Computed values

hexagonal La₂O₃, cobalt dopant on a lanthanum site (CoLa), spin magnetic moments of 3 and 2 μB in charge states -1 and -2, respectively, metastable in charge state -1 | HSE06 (remark: it has rearranged away from the named sites) | configuration coordinate displacement ΔQ for the -1/-2 transition 3.21 amu^½ Å | maximum atomic displacement between charge states -1 and -2 0.26 Å
VSi2 (P6222), C40 structure, in tension along [0001], other stresses relaxed | r²SCAN (remark: this method missed its lab check; run without spin, though a magnetic state lies lower at the highest stress) | ideal strength in tension (first peak of the true stress vs. strain curve) 37.8 GPa | σ_ideal/E 0.086
gas-phase ion-pair formation e⁻ + SbCl3(OMe2) → SbCl2(OMe2)⁺ + Cl⁻ + e⁻ | B2GP-PLYP-D3(BJ)//ωB97X-D3(BJ) (remark: not checked against measurements) | thermodynamic threshold energy at 0 K 6.49 eV
bixbyite In2O3 (Ia-3), Al on In's site, charge +1, C2 symmetry, atom: the defect's Al, with 6 O as neighbours | r²SCAN | largest principal self-force constant with all other atoms frozen 14.3 eV/Å² | on-site force constant along the intermediate principal axis (all other atoms fixed) 11.4 eV/Å² | lowest eigenvalue of the single-atom Hessian (all other atoms frozen) 10.6 eV/Å²
second transition state in the aqueous oxidation of the Si-C bond of SiF3-CH2SiH3 (a cluster model of SiC or SiCO) by peracetic acid, 3 further explicit waters, etchant at 1 mol/L, multistep oxidation; at this point: C-O forms, Si-C breaks and O-O breaks | ωB97M-V/SMD//B3LYP-D4 (remark: probably too high, as this functional overestimates saddles with a long O-O bond) | Wiberg bond index of the Si–C bond to the leaving group 0.48 | intrinsic atomic orbital (IAO) charge on the Si center 1.90 e | IAO-derived partial atomic charge on the C being displaced -1.00 e
the aqueous cleavage of the Si-C bond of SiF3-CH3 (a cluster model of a low-k organosilicate) by F⁻, 6 further explicit waters, etchant at 1 mol/L, associative path | ωB97M-V/SMD//B3LYP-D4 (remark: this method missed its lab check) | Gibbs free energy barrier at 25 °C (largest rise from the reactants or any preceding minimum) 123.3 kJ/mol | log₁₀(k_TST/s⁻¹) per bond (25 °C, [etchant] = 1 M) -8.8 | log_10 of the second-order transition-state theory rate constant per bond in M⁻¹ s⁻¹ (25 °C, dilute limit) -7.1
reaction Ru(CH3C(O)CHC(CH2)O)(acac)2* → Ru(acac)2* + CH3C(O)CHC(CH2)O* on Al/Ru-terminated RuAl(110), acac: acetylacetonate | RPBE//rev-vdW-DF2 (remark: this method puts whole depositions too far uphill) | ΔE_r (each adsorbed species calculated separately) -0.42 eV
aqueous Si(OSiH₃)F₂-OSiH₃ + F⁻ reaction (Si–O cleavage, SiO₂ cluster model), 1 additional explicit water molecule(s), etchant 1 mol/L, associative pathway | LC-ωPBE-D3(BJ)/SMD//B3LYP-D4 (remark: this method missed its lab check; with so few waters the barrier may be far off) | Gibbs free energy barrier at 25 °C (largest rise from the reactants or any preceding minimum) 83.9 kJ/mol | log₁₀(k_TST/s⁻¹) per bond (25 °C, [etchant] = 1 M) -1.9
amorphous InGaZnO_x (In/Ga/Zn molar ratio 1/3/2), O atom (bonded to 1 In, 1 Ga and 2 Zn; 2.88 Å from the defect) at an O vacancy (charge +2; the missing O was bonded to 2 Ga and 1 Zn; nearest metals Ga at 1.9 Å, Zn at 2.1 Å, Ga at 2.6 Å, Ga at 3.2 Å and Zn at 3.3 Å) | r²SCAN (remark: not checked against measurements; a learned potential made the glass; without the cell's charged background, about 0.2 eV higher per unit of positive charge; with the core hole its sign may differ) | initial-state O 1s core-level shift (CLS) from the mean O binding energy in the defect-free film 0.36 eV | O 1s binding energy shift in the initial-state approximation, relative to the same atom without the defect 0.23 eV
hexagonal Ti₃SiC₂ (#194), vacancy-mediated rhodium diffusion, substituting for Si, as a complex with a vacant Si site | optB86b-vdW on r²SCAN geometries (remark: not checked against measurements; a lower path may be missing; activation energies built on it missed their lab check) | migration barrier within the (001) plane 0.75 eV | energy of the highest solute–vacancy exchange transition state above the lowest-energy solute–vacancy pair 0.17 eV
4H-SiC(0001) with a full H monolayer on the surface Si atoms, after 3.1 nm⁻² of the H have been replaced by Cl, 0.98 nm² slab cell | r²SCAN+rVV10 (remark: on the hexagonally stacked one of this polytype's two terraces; this method missed its lab check on level shifts) | E_HOMO of the slab's top half (vs. vacuum level) -6.80 eV | lowest unoccupied state in the upper half of the slab, referenced to the vacuum level -3.72 eV
zinc-blende GaAs, boron dopant on a gallium site neighboring gallium on the arsenic site (BGa–GaAs), charge +1, spin 1/2, about Cs symmetry, nucleus: Ga with 3 As at 2.44 to 2.47 Å and 1 Ga at 2.57 Å, 2.57 Å from the atom with the most spin, mean of 2 alike | DD-PBE0 on HSE06 geometries (remark: probably depends on the cell's size) | local spin population from Voronoi analysis 0.123 electrons
GaF₃(011̄2) surface at a six-coordinate site, reaction Ga* + 3 F* + 2 H(Me2amd)(g) → Ga vacancy + GaF(Me2amd)2(g) + 2 HF(g) (Me2amd = N,N'-dimethylacetamidinate) at a top Ga atom (originally bonded to 6 F), 2.01 nm² slab cell | RPBE//r²SCAN+rVV10 (remark: r2SCAN+rVV10 missed its lab check on which materials etch) | energy of the overall reaction per atom removed 2.03 eV
V_Ga near the SiO₂/GaN interface on the polar faces of GaN, 3.9 Å inside GaN from its N-polar (0001̄) interface with SiO₂ (interface 2), bonded to 4 N | TASK (remark: one site in one model; not converged with the cell's size; an unsure charge correction; the same calculation in HSE06 missed its lab check) | disproportionation energy U_eff for 2 D^q → D^(q+1) + D^(q−1), q = -2 0.15 eV
amorphous Ga-Zn oxide (Ga:Zn = 1:5), H on metal at an O vacancy holding one H (charge +1) | r²SCAN (remark: such values missed their lab check, which had only other elements; a learned potential made the glass; some sites include a lasting rearrangement of the glass) | site-averaged ²H quadrupolar coupling magnitude abs(C_Q) over 4 sites bonded to 3 Zn 0.044 MHz
(2×1)-reconstructed diamond(100), dimer atoms each terminated by one H, etch step (*C)2(*CH)CH + CH3(g) → (*C)2(*CH)C• + CH4(g) (CH3• taking H), A_cell = 1.01 nm² | r²SCAN+rVV10 | Δμ_z per cell (TS − initial surface, z pointing out of the surface) -0.09 e Å | outward surface dipole change per cell from before to after the step, with any gas-phase product removed -0.08 e Å